{"formula": "CsCl-type TlI", "sg": "Pm-3m", "xc": "r2SCAN0", "Γ-point TO mode frequency [cm^-1]": 24.4, "measured": "zone-centre TO phonon = 52 cm⁻¹ (CsCl type)"}
{"formula": "ytterbium(II) telluride (YbTe)", "sg": "Fm3̄m", "xc": "rVV10", "Γ-point TO mode frequency [cm^-1]": 113, "measured": "zone-centre TO phonon = 98 cm⁻¹ (IR)"}